HfO$_{2}$($\bar{1}$11) (monoclinic, hydroxylated, terminal OH 2.3/nm², bridging OH 2.3/nm²), reaction Ru(dmbd)(CO)3 → Ru(dmbd)(CO)2* + CO (Ru(dmbd)(CO)3 = tricarbonyl(2,3-dimethylbutadiene)ruthenium), A = 1.31 nm² per cell by r²SCAN+rVV10 -> d$_{TS}$(Ru–O) of the bond formed in the reaction 2.69 Å, Ru–C separation at the saddle point for the bond that breaks 2.79 Å, lower bound for the imaginary normal-mode frequency of the first-order saddle point 116 cm-1, ΔE$_{ZPE}$ of the transition state with respect to the isolated reactants -0.03 eV
a-Si$_{3}$N$_{4}$ slab terminated by NH$_{2}$ (4.3 nm⁻²) and NH (4.3 nm⁻²), reaction [C6H12BO2]* + Ru(tmm)(CO)3 → [C6H12BO2]Ru(tmm)(CO)2* + CO (Ru(tmm)(CO)3 = tricarbonyl(trimethylenemethane)ruthenium) at a full inhibitor layer of pinacolborane (bound by HBpin + H* → BC6H12O2* + H2; 1.7 per nm²), at a gas pressure of 10 Pa, in a 1.16 nm² simulation cell by transition-state theory on rev-vdW-DF2//r²SCAN+rVV10 (remark: not checked against measurements; its edge-sharing tetrahedra may be unusually reactive; one patch of a glass that a learned potential made; the slab has a lower form; with estimated vibrations) -> Arrhenius activation energy at 250 °C, relative to the adsorbed state 2.24 eV, log10 of the rate constant from the adsorbed state in s⁻¹ at 250 °C -8.2, log10(k$_{rev}$/s⁻¹) at 250 °C 8.4, log10 of the reactive sticking probability at 250 °C -22.3
bare W(110), isopropoxodimethylaluminium adsorbed on a full inhibitor layer of aniline (bound by aniline → C6H6N* + ½ H2; 2.7 per nm²), 1.48 nm² cell by transition-state theory on r²SCAN+rVV10 (remark: not checked against measurements; with estimated vibrations) -> activation energy for molecular desorption from the Arrhenius equation at 250 °C 1.36 eV, log10 of the pre-exponential factor for molecular desorption in s⁻¹ at 250 °C 19.9, base-10 logarithm of the rate constant for desorption of the intact molecule in s⁻¹ at 150 °C 3.6, base-10 logarithm of the rate constant for desorption of the intact molecule in s⁻¹ at 250 °C 6.8, base-10 logarithm of the rate constant for desorption of the intact molecule in s⁻¹ at 350 °C 8.9
pristine (100) surface of TiN, reaction [C6H6N]* + TiI4 → I* + [C6H6N]TiI3* at a full inhibitor layer of aniline (bound by aniline → C6H6N* + ½ H2; 4.5 per nm²), A = 1.78 nm² per cell by rev-vdW-DF2//r²SCAN+rVV10 (remark: not checked against measurements; a product has no bond to the surface, and might desorb; other bonds change too) -> reaction energy with the products still adsorbed, referenced to the separated reactants 0.23 eV